DFT results

orthorhombic sodium lutetium germanate [Pnma] / r2SCAN / band center of the strongest IR absorption 649 cm⁻¹ / intensity of the strongest IR band 521 km/mol / total infrared absorption intensity 3895 km/mol / highest polar LO phonon frequency 861 cm⁻¹